Crystal & Space group & Case & Functional & Remark & Result \\
\hline
monoclinic hafnium oxide & - & complex of F on the O site and Al on the Hf site, charge +1, spin 1/2, on the O site with 3 Hf at a mean 2.08 Å, about C1 symmetry, nucleus: Hf with 7 O at 2.04 to 2.21 Å, 2.21 Å from the atom with the most spin & r2SCAN on HSE06 geometries & a lower, rearranged state exists & spin density integrated over the atom's Voronoi cell -0.010 electrons \\
C6* (chain) → CCCC* + C2* on Rh(111) & - & chain-C6: a chain of bare carbon atoms & harmonic transition-state theory on RPBE//rev-vdW-DF2 & - & log10(k$_f$/s⁻¹) at 200 °C -4.8; log10(k$_f$/s⁻¹) at 300 °C -1.8; log10(k$_f$/s⁻¹) at 400 °C 0.3; lg(k$_{rev}$/s⁻¹) at 300 °C, site-normalised, unit coverages 1.7 \\
BAs & F-43m & in shear on (111) along [11-2], other stresses relaxed & DFT-PBEsol & - & true (Cauchy) shear stress when sheared by 42% 18.4 GPa; true (Cauchy) shear stress when sheared by 45.5% 18.4 GPa; true (Cauchy) shear stress when sheared by 49% 18.5 GPa; true (Cauchy) shear stress when sheared by 52.5% 18.3 GPa; true (Cauchy) shear stress when sheared by 56% 18.0 GPa \\
quartz (silica) & #154 & complex of a vacancy on the O sublattice and C on the Si site, energetically preferred configuration in each charge state & DFT-HSE06 & the supercell may bias an open shell's anisotropy; depends on the cell's size; not checked against measurements & Fermi level above E$_V$ at which the stable charge state changes between -1 and -2, for a hydrostatic volume change of -1.5% 7.477 eV; Fermi level above E$_V$ at which the stable charge state changes between -1 and -2, for a hydrostatic volume change of +1.5% 7.353 eV; ε(-1/-2) − E$_{VBM}$ at -2% biaxial (001) strain 7.423 eV; ε(-1/-2) − E$_{VBM}$ at +2% biaxial (001) strain 7.340 eV; thermodynamic transition level (-1/-2) relative to the valence band maximum, uniaxial stress along [100] giving -1% strain, energetically preferred orientation 7.423 eV; thermodynamic transition level (-1/-2) relative to the valence band maximum, uniaxial stress along [100] giving +1% strain, energetically preferred orientation 7.443 eV \\